compound & system & theory & remark & C_Q(¹⁷O) [MHz] \\
\hline
amorphous indium gallium zinc oxide with an atomic ratio of In:Ga:Zn = 4:2:3 & O atom (bonded to 2 In and 2 Zn; 2.72 Å from the defect) at interstitial H (charge +1; as a hydroxyl; nearest metals Zn at 2.3 Å, Zn at 2.4 Å, Zn at 2.4 Å, In at 2.5 Å and Ga at 3.0 Å) & LAK on r2SCAN geometries & such values missed their lab check; a learned potential made the glass; the sign means little, as η is near 1 & -1.65 \\